Computed values

At the RPA@PBEsol//r2SCAN+rVV10 level, CF2 adsorbed on hydroxylated α-quartz SiO2(0001) with 9.7 geminal OH groups per nm² (coverage 0.70 × 10¹⁴ cm⁻², molecular state) (remark: not checked against measurements; at best metastable, as a reacted form is lower in r2SCAN+rVV10) shows an Ead (negative values indicate attraction to the surface) of -0.08 eV.